formula, space group, theory, result
Bi2S2Te, R3m, LDA, volume per atom 26.7 Å³/atom
Ge₃O₄, Pbam, HSE06, "calculated direct gap Eg,dir 2.365 eV"